Computed values

formula & symmetry & method & bulk modulus [GPa] \\
\hline
Ba3GeO4 & P4/mmm, No. 123 & MACE-MPA-0 (machine-learned potential) & 61 \\